Crystal, Space group, Method, Result
Al₄CoFe, F222, r2SCAN, cell volume per atom 13 Å³/atom
LaMnFeCrN4, P31, r2SCAN, E_f -0.8 eV per atom
BaO₅RuSn, R3m, r2SCAN, calculated band gap Eg 0.0 eV
Y9Sb7O24, Cmm2, r2SCAN, E_f -2.8 eV per atom
Sr3LaWN5, P21/c, r2SCAN, calculated density 6.00 g/cm³; signed distance to the hull of all other phases (positive above) 40 meV per atom; cohesion energy 5.34 eV per atom
BeH₄Mg, Pnma, HSEsol, cell volume per atom 9 Å³/atom
CoGaO₅Sr₂, P1, r2SCAN+U, cell volume per atom 13 Å³/atom
GeSnTe₂ (110) surface, Pm, r2SCAN+rVV10, surface energy 0.3 J m-2